Ba2Zn7Ge [P-4m2] by vdW-DF-C09 (remark: doubtful: it includes the strain energy of another functional's geometry) -> formation energy -0.20 eV per atom
In2Ga2N3As [R3m] by r²SCAN -> density of states within about 0.2 eV of the Fermi level 0.063 states/eV per atom
tetragonal rutile tin(IV) oxide, uniaxial strain ∥ [110]: +1.6% by HISS -> computed band gap 4.28 eV [experiment: unstrained SnO2 (P42/mnm): band gap = 3.6 eV (bulk)]
Na<sub>2</sub>AsGeH [P2<sub>1</sub>/m] by r²SCAN+rVV10 -> formation energy -0.34 eV per atom